DFT results

Formula & Case & Method & Remark & Result \\
\hline
reduced-density amorphous InGaZnO4 (ρ = 5.24 g cm⁻³) & Zn atom (with a share of the trapped electrons; neighbours O at 1.95, 1.99 and 2.03 Å; nearest metal Ga at 2.47 Å; 1.5 Å from the defect) at an O vacancy holding one H (charge -1; as H on metal; the missing O was bonded to 2 Ga and 1 Zn; nearest metals Zn at 1.5 Å, Ga at 1.7 Å, Ga at 2.1 Å, In at 3.3 Å and In at 3.8 Å) & r²SCAN ΔSCF & not checked against measurements; a learned potential made the glass; metals trap two of the electrons, and in HSE06 such forms are almost never as stable as charge +1; without the cell's charged background, about 0.2 eV higher per unit of positive charge & ΔBE(Zn 2p) relative to the Zn mean in the defect-free film -0.43 eV \\
a-InGaZnO (In:Ga:Zn = 2:3:1) & Zn atom (neighbours O at 1.99, 2.00, 2.06, 2.19 and 2.22 Å; nearest metal Zn at 2.76 Å), pristine, quenched model 2 & r²SCAN ΔSCF & not checked against measurements; a learned potential made the glass & ΔBE(Zn 2p) relative to the Zn mean in the defect-free film -0.04 eV \\
Ga-Zn-O in the amorphous phase (Ga:Zn at. ratio 1:1) & Zn atom (neighbours O at 1.95, 2.05 and 2.15 Å; H at 1.56 Å; nearest metal Ga at 3.05 Å; 1.56 Å from the defect) at an O vacancy holding two H (charge 0; as two H on metals; the missing O was bonded to 2 Ga and 2 Zn; nearest metals Ga at 1.9 Å, Zn at 2.3 Å, Zn at 2.7 Å, Zn at 3.0 Å and Ga at 3.0 Å) & r²SCAN ΔSCF & not checked against measurements; a learned potential made the glass & ΔBE(Zn 2p) relative to the Zn mean in the defect-free film -0.13 eV \\
In-Zn-O in the amorphous phase (In:Zn at. ratio 1:1) & Zn atom (neighbours O at 1.89, 1.90, 1.98 and 2.37 Å; nearest metal Zn at 2.81 Å; 2.37 Å from the defect) at interstitial H (charge +1; as a hydroxyl; nearest metals Zn at 2.4 Å, Zn at 2.6 Å, In at 2.6 Å, In at 2.8 Å and In at 3.0 Å) & r²SCAN ΔSCF & not checked against measurements; a learned potential made the glass; without the cell's charged background, about 0.2 eV higher per unit of positive charge & ΔBE(Zn 2p) relative to the Zn mean in the defect-free film 0.54 eV \\
a-InGaZnO (In:Ga:Zn = 1:3:6) & Zn atom (with a share of the trapped electrons; neighbours O at 1.95, 2.00 and 2.02 Å; nearest metal Zn at 2.62 Å; 1.8 Å from the defect) at an O vacancy (charge 0; the missing O was bonded to 4 Zn; nearest metals Zn at 1.6 Å, Zn at 1.7 Å, Zn at 1.8 Å, Zn at 1.9 Å and Zn at 2.7 Å) & r²SCAN ΔSCF & not checked against measurements; a learned potential made the glass & ΔBE(Zn 2p) relative to the Zn mean in the defect-free film 0.37 eV \\
a-InGaZnO (In:Ga:Zn = 1:1:4) & Zn atom (neighbours O at 1.92, 1.96, 1.97 and 2.08 Å; nearest metal In at 2.89 Å; 2.33 Å from the defect) at interstitial H (charge +1; as a hydroxyl; nearest metals Zn at 2.3 Å, Zn at 2.4 Å, Zn at 2.5 Å, Zn at 2.6 Å and In at 2.7 Å) & r²SCAN ΔSCF & not checked against measurements; a learned potential made the glass; without the cell's charged background, about 0.2 eV higher per unit of positive charge & ΔBE(Zn 2p) relative to the Zn mean in the defect-free film 0.17 eV \\
a-InGaZnO (In:Ga:Zn = 1:1:2) & Zn atom (neighbours O at 1.94, 1.97 and 2.09 Å; H at 1.67 Å; nearest metal Zn at 2.63 Å; 1.67 Å from the defect) at an O vacancy holding one H (charge +1; as H on metal; the missing O was bonded to 1 In and 2 Zn; nearest metals Zn at 1.8 Å, Zn at 1.9 Å, In at 2.8 Å, Zn at 2.8 Å and Zn at 3.3 Å) & HSE06 ΔSCF on r²SCAN geometries & not checked against measurements; a learned potential made the glass; without the cell's charged background, about 0.2 eV higher per unit of positive charge & ΔBE(Zn 2p) relative to the Zn mean in the defect-free film 0.25 eV \\
ZnO & oxygen vacancy neighboring an oxygen vacancy, charge +2, atom: Zn with 2 O at 1.95 to 1.96 Å and 3 Zn at 2.63 to 2.74 Å, 1.5 Å from the defect & PBEsol ΔSCF on r²SCAN geometries & such values missed their lab check, which had only other elements & Zn 2p core-level shift relative to the perfect crystal 1.74 eV \\
a-InGaZnO (In:Ga:Zn = 3:1:1) & metal atom (of those within 4 Å) whose 1s level changes most at an O vacancy (charge +2) & LAK ΔSCF on r²SCAN geometries & not checked against measurements; a learned potential made the glass; without the cell's charged background, about 0.2 eV higher per unit of positive charge; some sites include a lasting rearrangement of the glass & average Zn 2p binding energy shift for 5 sites occupied by Zn, with respect to the Zn average in the defect-free film 0.66 eV; ΔEB(Zn 2p) relative to the Zn average in the defect-free film (minimum of 5 Zn sites) 0.44 eV; Zn 2p core-level binding energy shift relative to the Zn average in the defect-free film (maximum over 5 sites where the atom is Zn) 0.97 eV \\
Ga-Zn-O in the amorphous phase (Ga:Zn at. ratio 2:1) & Zn atom (neighbours O at 1.89, 1.91, 2.05 and 2.05 Å; nearest metal Ga at 2.80 Å; 3.63 Å from the defect) at an O vacancy (charge +2; the missing O was bonded to 2 Ga and 2 Zn; nearest metals Ga at 1.8 Å, Zn at 2.3 Å, Zn at 2.6 Å, Ga at 2.6 Å and Zn at 3.0 Å) & r²SCAN ΔSCF & not checked against measurements; a learned potential made the glass; includes a lasting rearrangement of the glass; without the cell's charged background, about 0.2 eV higher per unit of positive charge & ΔBE(Zn 2p) relative to the Zn mean in the defect-free film 0.59 eV \\
a-InGaZnO (In:Ga:Zn = 1:3:2) & Zn atom (with a share of the trapped electrons; neighbours O at 1.93, 2.00 and 2.07 Å; nearest metal Ga at 2.33 Å; 2.52 Å from the defect) at interstitial H (charge -1; as a hydroxyl; nearest metals Ga at 2.5 Å, Zn at 2.5 Å, Ga at 2.6 Å, In at 3.0 Å and Zn at 3.4 Å) & LAK ΔSCF on r²SCAN geometries & not checked against measurements; a learned potential made the glass; metals trap two of the electrons, and in HSE06 such forms are almost never as stable as charge +1; without the cell's charged background, about 0.2 eV higher per unit of positive charge & ΔBE(Zn 2p) relative to the Zn mean in the defect-free film -0.47 eV \\
a-InGaZnO (In:Ga:Zn = 10:1:1) & Zn atom (neighbours O at 1.96, 2.04, 2.07, 2.07 and 2.39 Å; nearest metal In at 2.97 Å; 2.18 Å from the defect) at interstitial H (charge +1; as a hydroxyl; nearest metals Zn at 2.2 Å, In at 2.5 Å, In at 2.6 Å, In at 2.7 Å and In at 2.9 Å) & r²SCAN ΔSCF & not checked against measurements; a learned potential made the glass; without the cell's charged background, about 0.2 eV higher per unit of positive charge & ΔBE(Zn 2p) relative to the Zn mean in the defect-free film 0.15 eV \\
amorphous HfO2 on amorphous InGaZn4O7 & Zn atom (bonded to 4 O at 1.95 to 2.06 Å; 3.2 Å from the defect's centre; 1.8 Å into the amorphous InGaZn4O7 from the interface) at an O vacancy with added 2 H (charge +4; 1.2 Å into the amorphous InGaZn4O7 from the interface) in a stack & PBEsol ΔSCF on HSE06 geometries & atoms' shifts narrowly missed their lab check; one small model of the interface; includes a wider rearrangement of the stack; the passivant doesn't stay bonded at the defect & defect-induced shift in the Zn 2p binding energy of the same atom 0.68 eV; ΔEB^initial(Zn 2p) vs. the same atom without the defect 0.65 eV; core-hole screening contribution to the Zn 2p shift with respect to the same atom in the absence of the defect 0.03 eV \\
Ga-Zn-O in the amorphous phase (Ga:Zn at. ratio 1:5) & Zn atom (neighbours O at 1.90, 1.96, 2.01 and 2.10 Å; nearest metal Ga at 2.95 Å; 2.63 Å from the defect) at interstitial H (charge +1; as a hydroxyl; nearest metals Zn at 2.4 Å, Zn at 2.6 Å, Zn at 2.6 Å, Zn at 3.0 Å and Ga at 3.0 Å) & HSE06 ΔSCF on r²SCAN geometries & not checked against measurements; a learned potential made the glass; without the cell's charged background, about 0.2 eV higher per unit of positive charge & ΔBE(Zn 2p) relative to the Zn mean in the defect-free film 0.04 eV \\
amorphous Al2O3 on amorphous InGa3Zn2O8 & Zn atom (bonded to 4 O at 1.87 to 2.26 Å; 2.3 Å from the defect's centre; 0.8 Å into the amorphous InGa3Zn2O8 from the interface) at a Ga vacancy with added 2 H (charge -1; 2.4 Å into the amorphous InGa3Zn2O8 from the interface) in a stack & HSE06 ΔSCF & atoms' shifts narrowly missed their lab check; one small model of the interface; includes a wider rearrangement of the stack & ΔBE(Zn 2p) vs. the interior mean of defect-free amorphous InGa3Zn2O8 0.05 eV \\
a-Al2O3-coated a-InGaZn4O7 & Zn atom (bonded to 3 O at 1.95 to 2.07 Å; 2.0 Å from the defect's centre; 1.1 Å into the amorphous InGaZn4O7 from the interface) at N on O's site with added H (charge 0; 1.7 Å into the amorphous InGaZn4O7 from the interface) in a stack & PBEsol ΔSCF on HSE06 geometries & atoms' shifts narrowly missed their lab check; one small model of the interface; a lower structure may be missing & ΔBE(Zn 2p) vs. the interior mean of defect-free amorphous InGaZn4O7 0.30 eV; Zn 2p initial-state shift with respect to the average binding energy in the interior of the amorphous InGaZn4O7 without the defect 0.14 eV; core-hole screening part of the zinc 2p XPS peak shift from the mean position inside the defect-free amorphous InGaZn4O7 layer 0.16 eV \\
a-InGaZnO (In:Ga:Zn = 5:1:3) & Zn atom (neighbours O at 2.04, 2.05, 2.05, 2.07 and 2.23 Å; nearest metal In at 3.20 Å), pristine, quenched model 2 & r²SCAN ΔSCF & not checked against measurements; a learned potential made the glass & ΔBE(Zn 2p) relative to the Zn mean in the defect-free film -0.27 eV \\
a-InGaZnO (In:Ga:Zn = 2:1:2) & Zn atom (neighbours O at 1.93, 2.03, 2.05 and 2.14 Å; H at 1.79 Å; nearest metal Zn at 2.88 Å; 1.79 Å from the defect) at interstitial H (charge -1; as H on metal; nearest metals Zn at 1.8 Å, In at 1.8 Å, Zn at 3.0 Å, Ga at 3.0 Å and In at 3.0 Å) & LAK ΔSCF on r²SCAN geometries & not checked against measurements; a learned potential made the glass; usually not the lowest form at this charge; includes a lasting rearrangement of the glass; without the cell's charged background, about 0.2 eV higher per unit of positive charge & ΔBE(Zn 2p) relative to the Zn mean in the defect-free film -0.12 eV \\
a-InGaZnO (In:Ga:Zn = 2:1:3) & Zn atom (with a share of the trapped electrons; neighbours O at 1.93, 2.03 and 2.17 Å; nearest metal Zn at 2.41 Å; 2.7 Å from the defect) at interstitial H (charge -1; as a hydroxyl; nearest metals Zn at 2.3 Å, Zn at 2.4 Å, Zn at 2.5 Å, In at 2.5 Å and Zn at 2.7 Å) & LAK ΔSCF on r²SCAN geometries & not checked against measurements; a learned potential made the glass; it may ionize in a larger cell; metals trap two of the electrons, and in HSE06 such forms are almost never as stable as charge +1; includes a lasting rearrangement of the glass; without the cell's charged background, about 0.2 eV higher per unit of positive charge & ΔBE(Zn 2p) relative to the Zn mean in the defect-free film -0.23 eV \\
In-Zn-O in the amorphous phase (In:Zn at. ratio 1:3) & Zn atom (with a share of the trapped electrons; neighbours O at 1.93, 1.95 and 2.08 Å; nearest metal Zn at 2.44 Å; 1.69 Å from the defect) at an O vacancy holding one H (charge -1; as H on metal; the missing O was bonded to 4 Zn; nearest metals Zn at 1.3 Å, Zn at 1.7 Å, Zn at 1.7 Å, Zn at 2.8 Å and In at 3.3 Å) & LAK ΔSCF on r²SCAN geometries & not checked against measurements; a learned potential made the glass; it may ionize in a larger cell; metals trap two of the electrons, and in HSE06 such forms are almost never as stable as charge +1; includes a lasting rearrangement of the glass; without the cell's charged background, about 0.2 eV higher per unit of positive charge & ΔBE(Zn 2p) relative to the Zn mean in the defect-free film -0.33 eV \\
amorphous In-Ga-Zn oxide (In:Ga:Zn = 4:2:3) & Zn atom (neighbours O at 1.90, 1.98 and 2.03 Å; H at 1.82 Å; nearest metal Zn at 3.02 Å; 1.82 Å from the defect) at an O vacancy holding one H (charge +1; as H on metal; the missing O was bonded to 2 In and 2 Zn; nearest metals Zn at 1.8 Å, Zn at 1.9 Å, In at 2.0 Å, In at 2.6 Å and In at 3.7 Å) & r²SCAN ΔSCF & not checked against measurements; a learned potential made the glass; without the cell's charged background, about 0.2 eV higher per unit of positive charge & ΔBE(Zn 2p) relative to the Zn mean in the defect-free film 0.32 eV \\
a-HfO2-coated a-In3GaZn2O8 & Zn atom (bonded to 3 O at 1.84 to 2.07 Å and 1 N at 1.92 Å; bonded to the added N; 1.9 Å into the amorphous In3GaZn2O8 from the interface) at N on O's site with added H (charge +3; spin moment 1 μB; 1.8 Å into the amorphous In3GaZn2O8 from the interface) in a stack & PBEsol ΔSCF on HSE06 geometries & atoms' shifts narrowly missed their lab check; one small model of the interface; the mean of any spin-split line; includes a wider rearrangement of the stack; atoms move off their sites; a lower structure may be missing & ΔBE(Zn 2p) vs. the interior mean of defect-free amorphous In3GaZn2O8 0.21 eV \\
a-HfO2-coated a-InGa3Zn2O8 & Zn atom (bonded to 3 O at 1.88 to 2.00 Å; 3.6 Å into the amorphous InGa3Zn2O8 from the interface) in a stack & r²SCAN ΔSCF on HSE06 geometries & atoms' shifts narrowly missed their lab check; one small model of the interface & Zn 2p core-electron binding energy shift (ΔCEBE), with the a-InGa3Zn2O8 interior average set to zero 0.02 eV \\
In-Zn-O in the amorphous phase (In:Zn at. ratio 1:2) & Zn atom (neighbours O at 1.93, 1.97 and 1.99 Å; H at 1.60 Å; nearest metal In at 2.82 Å; 1.6 Å from the defect) at interstitial H (charge -1; as H on metal; nearest metals Zn at 1.6 Å, In at 2.0 Å, Zn at 2.3 Å, Zn at 2.8 Å and In at 3.3 Å) & LAK ΔSCF on r²SCAN geometries & not checked against measurements; a learned potential made the glass; usually not the lowest form at this charge; without the cell's charged background, about 0.2 eV higher per unit of positive charge & ΔBE(Zn 2p) relative to the Zn mean in the defect-free film -0.07 eV \\